transition-state theory on r2SCAN+rVV10 gives the reaction O-H* + MoO2Cl2 → O-MoO2Cl* + HCl at a full inhibitor layer of bis(dimethylamino)dimethylsilane (bound by SiMe2(NMe2)2 + H* → SiC4H12N* + C2H7N; 1.8 per nm²), less one molecule per cell, on amorphous Al2O3 with 7.2 OH/nm² (surface cell area 1.11 nm², p = 10 Pa) (remark: not checked against measurements; one patch of a glass that a learned potential made; the slab has a lower form; with estimated vibrations) an Arrhenius activation energy E_a with the adsorbed state as initial state, T = 400 °C of 0.70 eV, a log10 of the frequency factor for reaction of the adsorbed molecule in s⁻¹ at 400 °C of 13.2, a log10(k/s⁻¹) from the adsorbed state at 400 °C of 8.0, a log10 of the reverse rate constant in s⁻¹ at 400 °C of 8.9, an activation energy from the local Arrhenius slope for gaseous product desorption at 400 °C of 0.45 eV and a log10 of the prefactor of desorption of the gaseous product in s⁻¹ at 400 °C of 15.5.

transition-state theory on HSE06-D3(BJ)//r2SCAN+rVV10 predicts that the reaction O-H* + SiH3Me → O-SiH2Me* + H2 (SiH3Me = methylsilane) on methylated amorphous SiO2 (a model of SiOCH), with 2.8 Si-CH3 and 1.4 OH per nm² (1.45 nm² cell, gas at 10 Pa) (remark: r2SCAN+rVV10 missed its lab check on sticking probabilities; one patch of a glass that a learned potential made; the slab may have a lower form) has an Arrhenius activation energy E_a with the adsorbed state as initial state, T = 250 °C of 1.58 eV, a log10(k/s⁻¹) from the adsorbed state at 250 °C of -4.0, a log10 of the reverse rate constant in s⁻¹ at 250 °C of -12.8 and a log10 of the reaction probability at 250 °C of -15.0.

transition-state theory on ωB97M-V//r2SCAN+rVV10 gives the reaction N-H* + Hf(MeCp)2Me(OMe) → N-Hf(MeCp)2(OMe)* + CH4 (Hf(MeCp)2Me(OMe) = methoxo(methyl)bis(methylcyclopentadienyl)hafnium) at a full inhibitor layer of acetic acid (bound by AcOH + NH2* → C2H3O2* + NH3; 4.3 per nm²), less one molecule per cell, on amorphous Si3N4 with surface densities of 4.3 NH2 and 4.3 NH per nm² (surface cell area 1.16 nm², p = 10 Pa) (remark: not checked against measurements; a spectator ligand has slipped on or left its metal; its edge-sharing tetrahedra may be unusually reactive; one patch of a glass that a learned potential made; the slab has a lower form; with estimated vibrations) an Arrhenius activation energy E_a with the adsorbed state as initial state, T = 250 °C of 2.18 eV, a log10(k/s⁻¹) from the adsorbed state at 250 °C of -10.8, a log10 of the reverse rate constant in s⁻¹ at 250 °C of -7.6 and a log10 of the reaction probability at 250 °C of -18.9.

transition-state theory on optB88-vdW//r2SCAN+rVV10 predicts that the reaction Mo(PhEt)2 → C16H19Mo* + H* (by C-H scission; Mo(PhEt)2 = bis(ethylbenzene)molybdenum) at a full inhibitor layer of acetic acid (bound by AcOH → C2H3O2* + ½ H2; 7.4 per nm²), less one molecule per cell, on clean (110) surface of tungsten (surface cell area 1.48 nm², p = 10 Pa) (remark: not checked against measurements; an unconfirmed saddle; with estimated vibrations) has an Arrhenius activation energy E_a with the adsorbed state as initial state, T = 250 °C of 1.90 eV, a log10(k/s⁻¹) from the adsorbed state at 250 °C of -6.7, a log10 of the reverse rate constant in s⁻¹ at 250 °C of 8.9 and a log10 of the reaction probability at 250 °C of -18.6.